Computed values

crystal, system, method, remark, result
a-HfO₂ (6.7 OH/nm²), "reaction O-H* + Hf(NMe2)4 → O-Hf(NMe2)3* + HNMe2 (Hf(NMe2)4 = tetrakis(dimethylamido)hafnium) at a full inhibitor layer of phenylphosphonic acid (bound by PhPO3H2 + OH* → PC6H5O3* + H* + H2O; 3.3 per nm²), less one molecule per cell,, supercell area 1.19 nm², p_gas = 10 Pa", transition-state theory on HSE06-D3(BJ)//r2SCAN+rVV10, not checked against measurements; one patch of a glass that a learned potential made; with estimated vibrations, decadic logarithm of the rate coefficient in s⁻¹ for reaction out of the adsorbed state at 250 °C 4.9
bare (100) face of TiN, "reaction Ru(cymene)(chd) → Ru(cymene)* + chd* (Ru(cymene)(chd) = (1,3-cyclohexadiene)(p-cymene)ruthenium) at a full inhibitor layer of bis(dimethylamino)dimethylsilane (bound by SiMe2(NMe2)2 → SiC4H12N* + C2H6N*; 1.1 per nm²), less one molecule per cell,, supercell area 1.78 nm², p_gas = 10 Pa", transition-state theory on r2SCAN+rVV10, not checked against measurements; with estimated vibrations, "common logarithm of the net per-site reaction rate in s⁻¹ at 150 °C, competition from other reactions ignored -2.1; common logarithm of the net per-site reaction rate in s⁻¹ at 250 °C, competition from other reactions ignored -1.9; common logarithm of the net per-site reaction rate in s⁻¹ at 350 °C, competition from other reactions ignored -1.9"
clean tungsten (110) surface, "reaction [C2H5O]* + HfCl4 → Cl* + [C2H5O]HfCl3 at a full inhibitor layer of (3-aminopropyl)triethoxysilane (bound by APTES → SiC7H18NO2* + C2H5O*; 1.3 per nm²), supercell area 1.48 nm², p_gas = 10 Pa", transition-state theory on r2SCAN+rVV10, not checked against measurements; the reference layer relaxed to a lower form; with estimated vibrations, "common logarithm of the net per-site reaction rate in s⁻¹ at 150 °C, competition from other reactions ignored -6.8; common logarithm of the net per-site reaction rate in s⁻¹ at 250 °C, competition from other reactions ignored -5.8; common logarithm of the net per-site reaction rate in s⁻¹ at 350 °C, competition from other reactions ignored -5.1"
amorphous SiO2 with 4.1 OH per nm², "reaction O-H* + Ru(EtCp)2 → O-Ru(EtCp)* + EtCpH (Ru(EtCp)2 = bis(ethylcyclopentadienyl)ruthenium) at a full inhibitor layer of acetic acid (bound by AcOH + OH* → C2H3O2* + H2O; 3.4 per nm²), less one molecule per cell,, 1.45 nm² cell, gas at 10 Pa", transition-state theory on HSE06-D3(BJ)//r2SCAN+rVV10, not checked against measurements; one patch of a glass that a learned potential made; the slab has a lower form; with estimated vibrations, base-10 logarithm of the product desorption rate constant in s⁻¹ at 250 °C 10.6
clean ruthenium (0001) surface, "HfCl4 adsorbed on a full inhibitor layer of 1-hexene (bound by BuCHCH2 → C6H11* + ½ H2; 4.4 per nm²), lateral cell area: 1.57 nm²", r2SCAN+rVV10, -, shortest distance from the molecule's Hf to an inhibitor's H 3.02 Å; vertical distance of the precursor's Hf above the undisturbed layer's highest heavy atom 0.5 Å; net Bader charge on the adsorbed molecule 0.01 e